{"compound": "InBP2", "space_group": "P3m1", "method": "PET-OMat-S (machine-learned potential)", "remark": "without LO-TO splitting", "maximum zone-center phonon frequency (no LO-TO splitting) [cm-1]": 703}
{"compound": "Pt5Zn3", "space_group": "Pbam", "method": "DFT (PBEsol)", "bulk modulus B [GPa]": 221}
{"compound": "Lu2Cr2C3", "space_group": "C2/m", "system": "+1.6% biaxial strain in the (100) plane", "method": "r2SCAN-L", "remark": "doubtful: the average over energy may be far from the value at the Fermi level itself, and can even change the other way", "near-Fermi-level density of states (DOS, window half-width ≈ 0.2 eV) [states/eV per atom]": 0.631}
{"compound": "Ni3Au", "space_group": "P63/mmc", "system": "in the Ni3In lattice", "method": "PBEsol+DMFT", "calculated bandgap [eV]": 0.00}
{"compound": "ScSbS", "space_group": "P4/nmm", "method": "hybrid DFT (HSE06)", "remark": "doubtful", "calculated Eg (direct) [eV]": 0.532}
{"compound": "Pb4HgTe5", "space_group": "I4/mmm", "method": "DFT (r2SCAN)", "near-Fermi-level density of states (DOS, window half-width ≈ 0.2 eV) [states/eV per atom]": 0.141}
{"compound": "TaMoS2Te2", "space_group": "P3m1", "method": "r2SCAN+D3(BJ)", "near-Fermi-level density of states (DOS, window half-width ≈ 0.4 eV) [states/eV per atom]": 0.485}
{"compound": "V5TaSiC3", "space_group": "P3m1", "method": "DFT (r2SCAN)", "reflectance R at λ = 589 nm [%]": 54.27, "refractive index at 589 nm": 3.126, "optical extinction coefficient at a wavelength of 589 nm": 3.213, "refractive index at 193 nm": 1.701, "optical extinction coefficient at a wavelength of 193 nm": 2.500}
{"compound": "ZrTiSe2H2Br2", "space_group": "R3m", "method": "evGW0@PBEsol", "calculated Eg (direct) [eV]": 2.778}
{"compound": "ZrFeZn5", "space_group": "P4/mmm", "method": "PET-OMat-S (machine-learned potential)", "elastic tensor component C44 [GPa]": 53.11, "Poisson's ratio (Voigt–Reuss–Hill average)": 0.323, "longitudinal wave speed cL in a polycrystal [km s⁻¹]": 4.456, "transverse acoustic velocity vT in polycrystalline form [km s⁻¹]": 2.281, "Debye temperature derived from elastic moduli [K]": 299.2}
{"compound": "Ge5STe4", "space_group": "C2/m", "method": "optPBE-vdW", "remark": "doubtful: it includes the strain energy of another functional's geometry", "enthalpy of formation [eV atom⁻¹]": -0.10}
{"compound": "Hf2N2Se", "space_group": "P63/mmc", "method": "hybrid DFT (HSE06)", "absorption edge at α = 10 μm⁻¹ [eV]": 3.661, "reflectance R at λ = 589 nm [%]": 23.83, "refractive index at 589 nm": 2.907, "optical extinction coefficient at a wavelength of 589 nm": 0.000, "refractive index at 193 nm": 2.668, "optical extinction coefficient at a wavelength of 193 nm": 1.975}